Calculated properties

Formula  Case  Method  Remark  Bader effective charge of tungsten in the ground state [e]  Bader charge on core-ionised W, counting the hole's positive charge [e]  Peak-to-peak variation of the initial-state tungsten 4f7/2 shift among like atoms [eV]
bare W(110)  surface W atom (bonded to 10 W, and to O of the adsorbate; 0.1 Å above the adsorbate-free surface's top heavy atom; one of 3 alike) beside reacted Si(nPr)(OMe)3 (split into C5H13O2Si (on W) and CH3O (on W)), coverage 0.67 per nm²  r²SCAN on r²SCAN+rVV10 geometries  other products may be lower  0.29  -0.30  0.35